Computed values

With PW91, we obtain for SnGe2STe2 in P3m1 a calculated E_g of 0.60 eV.
With PBE0@PBE, we obtain for Mg2Cd4ZnHgTe8 in Imm2 a calculated E_g of 2.01 eV.